Calculated properties

At the DFT-PBE level, Hf2Co3Pt3B2 (No. 99) shows an electronic DOS in a window of about ±0.2 eV centered on the Fermi energy of 0.572 states/eV per atom, a spin polarization P close to the Fermi level of -41.08 % and a largest atomic spin magnetic moment of 0.222 μ_B.
At the BLYP level, La2Sb (No. 139) (-2% biaxial strain in the (001) plane) shows an electronic DOS in a window of about ±0.2 eV centered on the Fermi energy of 1.381 states/eV per atom.